Simulation summary

| compound | symmetry | functional | remark | result |
|---|---|---|---|---|
| Cu₂Au₂Ag | C2/c | hybrid DFT (HSE06) | - | electronic density of states near the Fermi level (within about 0.2 eV) 0.222 states/eV per atom |
| Y₂Ge | R-3m | hybrid DFT (HSE06) | without LO-TO splitting | top zone-centre optical mode 182 cm^-1 |